Calculated properties

| Formula | Space group | System | Theory | Energy relative to the unstrained cell [meV/atom] | Mean in-plane stress, positive in tension [GPa] |
|---|---|---|---|---|---|
| InBiO₄ | Cmmm | under biaxial strain of +1.5% in the (001) plane | r2SCAN | 4.270 | 3.356 |
| Cd2SSe | R3m | +3% biaxial strain in the (0001) plane, other dimensions held | Stillinger-Weber (force field) | 19.90 | 3.839 |